First-principles data

compound; symmetry; theory; result
Na1 O6 Sr2 Te1; P2₁/c; DFT-r2SCAN; "ω_p 0.40 eV; root mean square (RMS) electron velocity on the Fermi surface 0.56 ×10⁵ m/s; resistivity–mean free path product (ρλ) 184 ×10⁻¹⁶ Ω m²; lowest plasma frequency ω_p 0.32 eV; maximum plasma frequency 0.52 eV; product of bulk resistivity and mean free path (ρ_0λ) along the optimal axis 117 ×10⁻¹⁶ Ω m²"
Ba1 Fe1 P1; P4/nmm; r2SCAN+rVV10; "ω_p 1.70 eV; root mean square (RMS) electron velocity on the Fermi surface 2.19 ×10⁵ m/s; resistivity–mean free path product (ρλ) 41.5 ×10⁻¹⁶ Ω m²; lowest plasma frequency ω_p 1.27 eV; maximum plasma frequency 1.87 eV; product of bulk resistivity and mean free path (ρ_0λ) along the optimal axis 35.0 ×10⁻¹⁶ Ω m²"
Ga1 Mg1; I4₁/a; DFT-r2SCAN; "ω_p 4.96 eV; root mean square (RMS) electron velocity on the Fermi surface 7.89 ×10⁵ m/s; resistivity–mean free path product (ρλ) 16.9 ×10⁻¹⁶ Ω m²; lowest plasma frequency ω_p 4.03 eV; maximum plasma frequency 5.36 eV; product of bulk resistivity and mean free path (ρ_0λ) along the optimal axis 14.6 ×10⁻¹⁶ Ω m²"
Ca1 Ge2 La1 Mg2; P3̄m1; DFT-r2SCAN; "ω_p 3.37 eV; root mean square (RMS) electron velocity on the Fermi surface 5.65 ×10⁵ m/s; resistivity–mean free path product (ρλ) 25.3 ×10⁻¹⁶ Ω m²; lowest plasma frequency ω_p 1.83 eV; maximum plasma frequency 3.92 eV; product of bulk resistivity and mean free path (ρ_0λ) along the optimal axis 19.2 ×10⁻¹⁶ Ω m²"
Cr3 Mo1; Fm3̄m; DFT-r2SCAN; "ω_p 3.28 eV; root mean square (RMS) electron velocity on the Fermi surface 5.01 ×10⁵ m/s; resistivity–mean free path product (ρλ) 24.3 ×10⁻¹⁶ Ω m²; transport spin polarization 12 %"
Ni1 Se5 Ta1; Cmcm; r2SCAN+rVV10; "ω_p 3.05 eV; root mean square (RMS) electron velocity on the Fermi surface 5.97 ×10⁵ m/s; resistivity–mean free path product (ρλ) 33.9 ×10⁻¹⁶ Ω m²; lowest plasma frequency ω_p 0.80 eV; maximum plasma frequency 4.46 eV; product of bulk resistivity and mean free path (ρ_0λ) along the optimal axis 17.2 ×10⁻¹⁶ Ω m²"
Au5 Zn4; P6₃/mcm; DFT-r2SCAN; "ω_p 6.27 eV; root mean square (RMS) electron velocity on the Fermi surface 10.4 ×10⁵ m/s; resistivity–mean free path product (ρλ) 13.9 ×10⁻¹⁶ Ω m²; lowest plasma frequency ω_p 6.25 eV; maximum plasma frequency 6.29 eV; product of bulk resistivity and mean free path (ρ_0λ) along the optimal axis 13.1 ×10⁻¹⁶ Ω m²"
Ba2Ni3Si5; Ibam; DFT-r2SCAN; "ω_p 2.22 eV; root mean square (RMS) electron velocity on the Fermi surface 3.02 ×10⁵ m/s; resistivity–mean free path product (ρλ) 33.6 ×10⁻¹⁶ Ω m²; lowest plasma frequency ω_p 0.76 eV; maximum plasma frequency 3.10 eV; product of bulk resistivity and mean free path (ρ_0λ) along the optimal axis 17.5 ×10⁻¹⁶ Ω m²"
Cu2 Hf2 In2 Ni1 Pd1; P4̄m2; DFT-r2SCAN; "ω_p 3.90 eV; root mean square (RMS) electron velocity on the Fermi surface 5.13 ×10⁵ m/s; resistivity–mean free path product (ρλ) 17.2 ×10⁻¹⁶ Ω m²; lowest plasma frequency ω_p 3.78 eV; maximum plasma frequency 3.96 eV; product of bulk resistivity and mean free path (ρ_0λ) along the optimal axis 16.7 ×10⁻¹⁶ Ω m²"
Ga1 Se4 Th5; I4/m; r2SCAN+rVV10; "ω_p 3.76 eV; root mean square (RMS) electron velocity on the Fermi surface 4.94 ×10⁵ m/s; resistivity–mean free path product (ρλ) 18.3 ×10⁻¹⁶ Ω m²; lowest plasma frequency ω_p 3.13 eV; maximum plasma frequency 4.78 eV; product of bulk resistivity and mean free path (ρ_0λ) along the optimal axis 12.2 ×10⁻¹⁶ Ω m²"
Ga1 Nb1 Ti1; P6₃/mmc; DFT-r2SCAN; "ω_p 3.41 eV; root mean square (RMS) electron velocity on the Fermi surface 4.31 ×10⁵ m/s; resistivity–mean free path product (ρλ) 19.2 ×10⁻¹⁶ Ω m²; lowest plasma frequency ω_p 2.92 eV; maximum plasma frequency 4.23 eV; product of bulk resistivity and mean free path (ρ_0λ) along the optimal axis 12.0 ×10⁻¹⁶ Ω m²"
TiRuRh2; P4/mmm; DFT-r2SCAN; "ω_p 6.48 eV; root mean square (RMS) electron velocity on the Fermi surface 4.48 ×10⁵ m/s; resistivity–mean free path product (ρλ) 5.87 ×10⁻¹⁶ Ω m²; lowest plasma frequency ω_p 6.24 eV; maximum plasma frequency 6.94 eV; product of bulk resistivity and mean free path (ρ_0λ) along the optimal axis 5.45 ×10⁻¹⁶ Ω m²"